{"compound": "triclinic Ti6CCl12", "space_group": "No. 1", "method": "r²SCAN+U shifted to the HSE06 gap", "refractive index at 589 nm (at 58° from c)": 2.82, "refractive index at 589 nm (at 24° from a)": 2.91, "refractive index at 589 nm (at 32° from c)": 3.07}
{"compound": "In2HfI2Br4", "space_group": "C2/m", "method": "r²SCAN+rVV10 shifted to the HSE06 gap", "refractive index at 589 nm (along b)": 2.43, "refractive index at 589 nm (nearly perpendicular to the bc plane)": 2.43, "refractive index at 589 nm (at 3° from c)": 2.46}